Simulation summary

| Crystal | Case | Method | Remark | Result |
|---|---|---|---|---|
| atomic P adlayer on Mo(110) | slab area 1.12 × 10⁻¹⁴ cm² per cell | r2SCAN+rVV10//rev-vdW-DF2 | - | adsorbate formation energy averaged over the layer, 0.9 nm⁻², with chemical potentials set by PH3(g) and H2(g) -2.59 eV; adsorbate formation energy averaged over the layer, 2.7 nm⁻², with chemical potentials set by PH3(g) and H2(g) -2.67 eV; adsorbate formation energy averaged over the layer, 5.3 nm⁻², with chemical potentials set by PH3(g) and H2(g) -2.33 eV; adsorbate formation energy averaged over the layer, 8.0 nm⁻², with chemical potentials set by PH3(g) and H2(g) -2.05 eV; adsorbate formation energy averaged over the layer, 10.7 nm⁻², with chemical potentials set by PH3(g) and H2(g) -1.75 eV; adsorbate formation energy averaged over the layer, 12.5 nm⁻², with chemical potentials set by PH3(g) and H2(g) -1.56 eV |
| cyclopentadienyl on the Ir(211) surface | slab area 1.82 × 10⁻¹⁴ cm² per cell | RPBE//rev-vdW-DF2 | not checked against measurements; a forced packing, past saturation | adsorbate formation energy averaged over the layer, 4.4 nm⁻², with chemical potentials set by CH4(g) and H2(g) 6.79 eV; adsorbate formation energy averaged over the layer, 4.9 nm⁻², with chemical potentials set by CH4(g) and H2(g) 7.08 eV |
| MeCp-covered Rh(111) | slab area 1.01 × 10⁻¹⁴ cm² per cell | optB88-vdW//rev-vdW-DF2 | not checked against measurements; a forced packing, past saturation | adsorbate formation energy averaged over the layer, 4.0 nm⁻², with chemical potentials set by CH4(g) and H2(g) 5.38 eV |
| adsorbed layer of fluorine atoms on the Si termination of C49-TiSi2(021) (lattice constants a < c < b) | slab area 1.36 × 10⁻¹⁴ cm² per cell | optB88-vdW//rev-vdW-DF2 | not checked against measurements | average formation energy per adsorbate at a coverage of 0.7 nm⁻², relative to gas-phase F2 -4.08 eV; average formation energy per adsorbate at a coverage of 2.2 nm⁻², relative to gas-phase F2 -4.05 eV; average formation energy per adsorbate at a coverage of 3.7 nm⁻², relative to gas-phase F2 -4.04 eV |
| layer of atomically adsorbed chlorine on the (110) face of tetragonal MoSi2 terminated by molybdenum and silicon | slab area 1.25 × 10⁻¹⁴ cm² per cell | r2SCAN+rVV10//rev-vdW-DF2 | not checked against measurements | average formation energy per adsorbate at a coverage of 0.8 nm⁻², relative to gas-phase Cl2 -2.44 eV; average formation energy per adsorbate at a coverage of 3.2 nm⁻², relative to gas-phase Cl2 -2.28 eV; average formation energy per adsorbate at a coverage of 5.6 nm⁻², relative to gas-phase Cl2 -2.17 eV; average formation energy per adsorbate at a coverage of 7.2 nm⁻², relative to gas-phase Cl2 -2.05 eV; average formation energy per adsorbate at a coverage of 8.8 nm⁻², relative to gas-phase Cl2 -1.95 eV; average formation energy per adsorbate at a coverage of 9.6 nm⁻², relative to gas-phase Cl2 -1.90 eV |
| an adlayer of Cp on Ru(0001) | 1.59 nm² cell | RPBE//rev-vdW-DF2 | not checked against measurements | adsorbate formation energy averaged over the layer, 0.6 nm⁻², with chemical potentials set by CH4(g) and H2(g) 5.51 eV; adsorbate formation energy averaged over the layer, 1.3 nm⁻², with chemical potentials set by CH4(g) and H2(g) 5.58 eV; adsorbate formation energy averaged over the layer, 1.9 nm⁻², with chemical potentials set by CH4(g) and H2(g) 5.65 eV; adsorbate formation energy averaged over the layer, 2.5 nm⁻², with chemical potentials set by CH4(g) and H2(g) 5.80 eV; adsorbate formation energy averaged over the layer, 3.1 nm⁻², with chemical potentials set by CH4(g) and H2(g) 6.22 eV; adsorbate formation energy averaged over the layer, 4.4 nm⁻², with chemical potentials set by CH4(g) and H2(g) 6.85 eV |
| O adatom overlayer on Co/Si-terminated CoSi2(110) | slab area 1.21 × 10⁻¹⁴ cm² per cell | r2SCAN+rVV10//rev-vdW-DF2 | not checked against measurements; the surface itself rearranges; at best metastable in rev-vdW-DF2; may be far too high, as forms that rebuild the surface were set aside | average formation energy per adsorbate at a coverage of 17.3 nm⁻², relative to gas-phase O2 -3.65 eV |
| Ti adatom layer on Ti5Si3(0001) terminated by both Si and Ti atoms | slab area 1.44 × 10⁻¹⁴ cm² per cell | rev-vdW-DF2 | not checked against measurements | mean formation energy per adsorbate at 0.7 per nm², against Ti(s) 0.00 eV; mean formation energy per adsorbate at 2.8 per nm², against Ti(s) -0.04 eV; mean formation energy per adsorbate at 4.2 per nm², against Ti(s) -0.05 eV; mean formation energy per adsorbate at 15.3 per nm², against Ti(s) 0.05 eV; mean formation energy per adsorbate at 16.0 per nm², against Ti(s) 0.04 eV |